Computed values

We ran r²SCAN+rVV10//rev-vdW-DF2 on CH4 adsorbed on Ru(0001) with a precoverage of 13.8 CH nm⁻² (simulation cell of 1.02 nm² in the surface plane) (remark: the same calculation in rev-vdW-DF2 missed its lab check on clean surfaces) and found that its adsorption energy ΔE_ads (exothermic negative) is -0.17 eV and its change in adsorption energy relative to the clean surface (positive = weaker binding) is 0.01 eV.